Simulation summary

Compound & Symmetry & System & Functional & Remark & Result & expt. \\
\hline
Ca5Al6 & Cmmm & - & r2SCAN+rVV10 & - & formation energy -0.3 eV per atom & - \\
GaS & P2/m & - & HSE06+D3 & - & calculated least direct gap 2.93 eV; density 3.99 g/cm³; energy above competing phases 33 meV/atom & GaS (P63/mmc): smallest direct gap 2.8 eV (298 K, approximate one-photon absorption edge); GaS (hexagonal (lamellar), P63/mmc): density 3.86 g/cm³ \\
Co2Fe3Se13 & P21/m & - & DFT (r2SCAN) & - & density 6.52 g/cm³; energy above competing phases 25 meV/atom; cohesive energy 3.38 eV/atom & - \\
HfTiTaNbCN3 & Pmmm & - & DFT (r2SCAN) & - & magnetic moment 0.0 μB per atom & - \\
MoSeS & P-3m1 & - & r2SCAN+rVV10 & - & volume 19 Å³ per atom & - \\
Li$_{2}$Ti$_{3}$Pd$_{2}$AuInAl$_{2}$ & P3m1 & - & B3LYP, of the electrons alone, at long wavelengths & - & birefringence 0.003; refractive index 4.821 & - \\
Na$_{2}$Mg$_{2}$Al(PO$_{4}$)$_{3}$ & Ibca & - & DFT (r2SCAN) & - & volume 10 Å³ per atom & - \\
Ti$_{4}$B$_{4}$CO & R3m & - & DFT (r2SCAN) & - & formation energy -1.4 eV per atom & - \\
Pt12Ga3Sb & P4/mmm & - & DFT (r2SCAN) & - & density 18.08 g/cm³; energy above competing phases 23 meV/atom; cohesive energy 5.35 eV/atom; states at Fermi level 0.44 per eV per atom & - \\
NaAgGaAlO$_{4}$ & P2/m & - & hybrid DFT (HSE06) & - & calculated band gap 3.3 eV & - \\
CaSi2Se2 & P-3m1 & - & an independent-particle absorption spectrum (r2SCAN, shifted to HSE06's gap) & - & calculated height of the onset of absorption above the band gap 0.17 eV; birefringence at 589 nm 0.128; refractive index at 589 nm 3.07 & - \\
potassium gallium tin phosphide (KGa$_{3}$SnP$_{4}$) & P3m1 & (01-13) surface plane & r2SCAN+rVV10 & may be polar & surface energy 1.0 J/m² & - \\